Computed values

interstitial B at the Σ5 (210)[001] symmetric tilt grain boundary in CsCl-type NiAl, one B atom per 0.37 nm² of GB area, tension normal to the GB at 0 K, lateral lattice parameters fixed, 88-site bicrystal, minimum width 5.7 Å, GB spacing 14 Å, strain relative to the length of the clean bicrystal / DFT (r2SCAN) / distance between the Al-Ni neighbours that the load stretches most (at 0% strain): 2.59 Å / max. cavity radius r_max (to nearest nucleus, ε = 0%): 2.0 angstrom